Computed values

formula	symmetry	case	functional	remark	result
triclinic C$_{4}$H$_{20}$B$_{4}$I$_{2}$N$_{2}$O$_{6}$	P-1	at a pressure of 3 GPa	r2SCAN+D3(BJ)	-	isotropic shear modulus μ (Hill approximation) 11.05 GPa; Young's modulus (Voigt–Reuss–Hill average) 29.47 GPa; ν$_{VRH}$ 0.334
monoclinic GaSeF	C2/m	-	SevenNet-0+D3(BJ) (machine-learned potential)	doubtful: the cell is unstable against strain in DFT	isotropic shear modulus μ (Hill approximation) 9.30 GPa; Young's modulus (Voigt–Reuss–Hill average) 23.79 GPa; ν$_{VRH}$ 0.278
rhombohedral RhFeLa$_{2}$O$_{6}$	R-3	-	SevenNet-l3i5 (machine-learned potential)	-	isotropic shear modulus μ (Hill approximation) 56.85 GPa; Young's modulus (Voigt–Reuss–Hill average) 151.3 GPa; elastic constant C$_{11}$ 245.8 GPa; elastic constant C$_{12}$ 130.7 GPa; elastic constant C$_{13}$ 102.0 GPa; elastic constant C$_{33}$ 198.7 GPa
rhombohedral Al$_{7}$Pd$_{2}$Y$_{3}$	R-3m	-	PET-MAD-S 1.6 (machine-learned potential)	-	isotropic shear modulus μ (Hill approximation) 61.39 GPa; Young's modulus (Voigt–Reuss–Hill average) 148.8 GPa; elastic constant C$_{11}$ 160.1 GPa; elastic constant C$_{12}$ 36.35 GPa; elastic constant C$_{13}$ 51.84 GPa; elastic constant C$_{33}$ 176.6 GPa
Hg2Sn2AsSb3	Cm	-	SevenNet-l3i5 (machine-learned potential)	-	isotropic shear modulus μ (Hill approximation) 7.74 GPa; Young's modulus (Voigt–Reuss–Hill average) 21.57 GPa; maximum zone-centre vibrational frequency of the computational cell 197.4 1/cm; energy difference ΔE with respect to the C2 ordered configuration 22.07 meV per atom; ν$_{VRH}$ 0.394; polycrystalline longitudinal sound velocity 2.616 km s⁻¹
trigonal SrTeWO$_{6}$	P3	-	PET-OMat-S (machine-learned potential)	-	isotropic shear modulus μ (Hill approximation) 28.10 GPa; Young's modulus (Voigt–Reuss–Hill average) 72.44 GPa; elastic constant C$_{11}$ 132.3 GPa; elastic constant C$_{12}$ 71.14 GPa; elastic constant C$_{13}$ 30.93 GPa; elastic constant C$_{33}$ 55.84 GPa
orthorhombic Pt$_{14}$VNb	Imm2	-	SevenNet-0 (machine-learned potential)	-	isotropic shear modulus μ (Hill approximation) 45.85 GPa; Young's modulus (Voigt–Reuss–Hill average) 129.6 GPa; ν$_{VRH}$ 0.414; polycrystalline longitudinal sound velocity 4.050 km s⁻¹; v$_{t}$ (polycrystal) 1.553 km s⁻¹; Debye temperature (elastic) 209.4 K
FrKNaBi	P-3m1	on the lattice of FrKNaSb	PET-MAD-S 1.6 (machine-learned potential)	-	isotropic shear modulus μ (Hill approximation) 9.03 GPa; Young's modulus (Voigt–Reuss–Hill average) 21.59 GPa; elastic constant C$_{11}$ 28.44 GPa; elastic constant C$_{12}$ 8.08 GPa; elastic constant C$_{13}$ 3.98 GPa; elastic constant C$_{33}$ 20.14 GPa
tetragonal ZrTa$_{4}$	I4/m	-	PET-OMat-S (machine-learned potential)	-	isotropic shear modulus μ (Hill approximation) 32.10 GPa; Young's modulus (Voigt–Reuss–Hill average) 89.93 GPa; elastic constant C$_{11}$ 192.8 GPa; elastic constant C$_{12}$ 129.2 GPa; elastic constant C$_{13}$ 129.8 GPa; elastic constant C$_{33}$ 193.9 GPa
tetragonal Ag$_{5}$Cu$_{4}$	I4/mmm	-	EAM (force field)	-	isotropic shear modulus μ (Hill approximation) 35.22 GPa; Young's modulus (Voigt–Reuss–Hill average) 96.12 GPa; elastic constant C$_{11}$ 178.7 GPa; elastic constant C$_{12}$ 70.19 GPa; elastic constant C$_{13}$ 105.3 GPa; elastic constant C$_{33}$ 144.3 GPa
tetragonal GaMnCo$_{2}$	P4/mmm	initialized in form 2 of P4/mmm	SevenNet-l3i5 (machine-learned potential)	doubtful: it relaxed to a cell whose proportions differ from the given one's by over 8%	isotropic shear modulus μ (Hill approximation) 49.66 GPa; Young's modulus (Voigt–Reuss–Hill average) 130.3 GPa; elastic constant C$_{11}$ 186.9 GPa; elastic constant C$_{12}$ 49.10 GPa; elastic constant C$_{13}$ 109.0 GPa; elastic constant C$_{33}$ 128.3 GPa
rhombohedral MnGeN$_{2}$	R-3m	-	SevenNet-l3i5 (machine-learned potential)	not the ground state	isotropic shear modulus μ (Hill approximation) 52.27 GPa; Young's modulus (Voigt–Reuss–Hill average) 135.4 GPa; elastic constant C$_{11}$ 141.1 GPa; elastic constant C$_{12}$ 67.73 GPa; elastic constant C$_{13}$ 90.36 GPa; elastic constant C$_{33}$ 275.5 GPa
HfSnS2Te2	Imma	-	PET-MAD-S 1.6 (machine-learned potential)	-	isotropic shear modulus μ (Hill approximation) 20.24 GPa; Young's modulus (Voigt–Reuss–Hill average) 50.83 GPa; ν$_{VRH}$ 0.256; polycrystalline longitudinal sound velocity 3.157 km s⁻¹; v$_{t}$ (polycrystal) 1.808 km s⁻¹; Debye temperature (elastic) 198.0 K
orthorhombic OsTaP	Pnma	-	PET-MAD-S 1.6 (machine-learned potential)	-	isotropic shear modulus μ (Hill approximation) 101.5 GPa; Young's modulus (Voigt–Reuss–Hill average) 267.8 GPa; ν$_{VRH}$ 0.320; polycrystalline longitudinal sound velocity 4.952 km s⁻¹; v$_{t}$ (polycrystal) 2.549 km s⁻¹; Debye temperature (elastic) 350.5 K
tetragonal AlCuBr$_{4}$	I-4	in the CuGaBr$_{4}$ lattice	AM05	-	isotropic shear modulus μ (Hill approximation) 5.69 GPa; Young's modulus (Voigt–Reuss–Hill average) 13.36 GPa; elastic constant C$_{11}$ 11.81 GPa; elastic constant C$_{12}$ 0.54 GPa; elastic constant C$_{13}$ 6.43 GPa
hexagonal ordered Zr$_{0.5}$Hf$_{0.5}$Ga$_{2}$	P6/mmm	-	PET-OMat-S (machine-learned potential)	-	isotropic shear modulus μ (Hill approximation) 40.86 GPa; Young's modulus (Voigt–Reuss–Hill average) 108.6 GPa; elastic constant C$_{11}$ 178.8 GPa; elastic constant C$_{12}$ 78.29 GPa; elastic constant C$_{13}$ 92.09 GPa; elastic constant C$_{33}$ 104.3 GPa
tetragonal RhIrFe$_{2}$Hf$_{4}$	P4/mmm	-	PET-OMat-S (machine-learned potential)	-	isotropic shear modulus μ (Hill approximation) 56.91 GPa; Young's modulus (Voigt–Reuss–Hill average) 153.7 GPa; elastic constant C$_{11}$ 249.8 GPa; elastic constant C$_{12}$ 128.3 GPa; elastic constant C$_{13}$ 136.8 GPa; elastic constant C$_{33}$ 241.4 GPa
tetragonal Cu$_{2}$NiFe	I-4m2	-	MACE-MPA-0 (machine-learned potential)	-	isotropic shear modulus μ (Hill approximation) 70.92 GPa; Young's modulus (Voigt–Reuss–Hill average) 186.7 GPa; elastic constant C$_{11}$ 212.1 GPa; elastic constant C$_{12}$ 134.3 GPa; elastic constant C$_{13}$ 149.3 GPa; elastic constant C$_{33}$ 239.5 GPa
tetragonal Pd$_{5}$ReGe	P4/mmm	-	PET-OMat-S (machine-learned potential)	-	isotropic shear modulus μ (Hill approximation) 57.13 GPa; Young's modulus (Voigt–Reuss–Hill average) 154.4 GPa; elastic constant C$_{11}$ 226.2 GPa; elastic constant C$_{12}$ 158.8 GPa; elastic constant C$_{13}$ 142.1 GPa; elastic constant C$_{33}$ 224.8 GPa
tetragonal Au$_{4}$VTa$_{7}$	I4mm	-	PET-OMat-S (machine-learned potential)	-	isotropic shear modulus μ (Hill approximation) 55.18 GPa; Young's modulus (Voigt–Reuss–Hill average) 150.6 GPa; elastic constant C$_{11}$ 295.8 GPa; elastic constant C$_{12}$ 112.2 GPa; elastic constant C$_{13}$ 153.0 GPa; elastic constant C$_{33}$ 244.9 GPa
orthorhombic PtAg$_{9}$	Pmmm	-	GFN1-xTB (tight binding)	-	isotropic shear modulus μ (Hill approximation) 22.16 GPa; Young's modulus (Voigt–Reuss–Hill average) 62.66 GPa; ν$_{VRH}$ 0.414; polycrystalline longitudinal sound velocity 3.816 km s⁻¹; v$_{t}$ (polycrystal) 1.464 km s⁻¹; Debye temperature (elastic) 186.2 K
monoclinic Ag$_{3}$Pd$_{8}$	C2/m	-	EAM (force field)	-	isotropic shear modulus μ (Hill approximation) 42.24 GPa; Young's modulus (Voigt–Reuss–Hill average) 117.0 GPa; ν$_{VRH}$ 0.385; polycrystalline longitudinal sound velocity 4.399 km s⁻¹; v$_{t}$ (polycrystal) 1.903 km s⁻¹; Debye temperature (elastic) 258.3 K
monoclinic SnKH	P2$_{1}$/m	-	PET-OMat-S (machine-learned potential)	-	isotropic shear modulus μ (Hill approximation) 7.75 GPa; Young's modulus (Voigt–Reuss–Hill average) 19.41 GPa; ν$_{VRH}$ 0.253; polycrystalline longitudinal sound velocity 2.760 km s⁻¹; v$_{t}$ (polycrystal) 1.587 km s⁻¹; Debye temperature (elastic) 171.6 K
rhombohedral Al$_{3}$B$_{4}$N$_{6}$As	R3m	-	PET-MAD-S 1.6 (machine-learned potential)	-	isotropic shear modulus μ (Hill approximation) 93.82 GPa; Young's modulus (Voigt–Reuss–Hill average) 247.2 GPa; elastic constant C$_{11}$ 346.7 GPa; elastic constant C$_{12}$ 200.4 GPa; elastic constant C$_{13}$ 90.71 GPa; elastic constant C$_{33}$ 584.6 GPa
hexagonal CoHf$_{6}$Se$_{2}$	P-62m	-	MACE-MPA-0 (machine-learned potential)	-	isotropic shear modulus μ (Hill approximation) 51.69 GPa; Young's modulus (Voigt–Reuss–Hill average) 138.0 GPa; elastic constant C$_{11}$ 186.8 GPa; elastic constant C$_{12}$ 107.5 GPa; elastic constant C$_{13}$ 115.7 GPa; elastic constant C$_{33}$ 201.7 GPa
Cd6SSe2Te3	Pm	-	Stillinger-Weber (force field)	-	isotropic shear modulus μ (Hill approximation) 25.05 GPa; Young's modulus (Voigt–Reuss–Hill average) 64.02 GPa; ν$_{VRH}$ 0.278; polycrystalline longitudinal sound velocity 3.773 km s⁻¹; v$_{t}$ (polycrystal) 2.092 km s⁻¹; Debye temperature (elastic) 222.9 K
monoclinic ordered K$_{0.4}$Na$_{0.6}$Br	C2/m	-	SevenNet-l3i5+D3(BJ) (machine-learned potential)	-	isotropic shear modulus μ (Hill approximation) 9.46 GPa; Young's modulus (Voigt–Reuss–Hill average) 24.31 GPa; ν$_{VRH}$ 0.285; polycrystalline longitudinal sound velocity 3.229 km s⁻¹; v$_{t}$ (polycrystal) 1.770 km s⁻¹; Debye temperature (elastic) 188.9 K
hexagonal Pd$_{2}$ScSb	P6$_{3}$/mmc	-	PET-OMat-S (machine-learned potential)	-	isotropic shear modulus μ (Hill approximation) 30.79 GPa; Young's modulus (Voigt–Reuss–Hill average) 84.70 GPa; total-energy difference E − E_Fm-3m 14.31 meV per atom; ν$_{VRH}$ 0.376; polycrystalline longitudinal sound velocity 4.317 km s⁻¹; v$_{t}$ (polycrystal) 1.928 km s⁻¹
HfFeIr2Co2Al2	P-4m2	-	MACE-MPA-0 (machine-learned potential)	-	isotropic shear modulus μ (Hill approximation) 72.12 GPa; Young's modulus (Voigt–Reuss–Hill average) 194.1 GPa; elastic constant C$_{11}$ 330.5 GPa; elastic constant C$_{12}$ 106.0 GPa; elastic constant C$_{13}$ 193.7 GPa; elastic constant C$_{33}$ 235.7 GPa
Ca2N2S	C2/c	-	SevenNet-0 (machine-learned potential)	doubtful	isotropic shear modulus μ (Hill approximation) 33.56 GPa; Young's modulus (Voigt–Reuss–Hill average) 86.97 GPa; ν$_{VRH}$ 0.296; polycrystalline longitudinal sound velocity 6.610 km s⁻¹; v$_{t}$ (polycrystal) 3.560 km s⁻¹; Debye temperature (elastic) 455.0 K
orthorhombic VTi$_{3}$N$_{4}$	Cmmm	-	GFN1-xTB (tight binding)	-	isotropic shear modulus μ (Hill approximation) 109.5 GPa; Young's modulus (Voigt–Reuss–Hill average) 282.8 GPa; ν$_{VRH}$ 0.292; polycrystalline longitudinal sound velocity 7.812 km s⁻¹; v$_{t}$ (polycrystal) 4.237 km s⁻¹; Debye temperature (elastic) 689.0 K
BiNbO4	Cmcm	-	PET-MAD-S 1.6 (machine-learned potential)	-	isotropic shear modulus μ (Hill approximation) 24.70 GPa; Young's modulus (Voigt–Reuss–Hill average) 64.62 GPa; maximum zone-centre vibrational frequency of the computational cell 836.8 1/cm; ν$_{VRH}$ 0.308; polycrystalline longitudinal sound velocity 3.931 km s⁻¹; v$_{t}$ (polycrystal) 2.070 km s⁻¹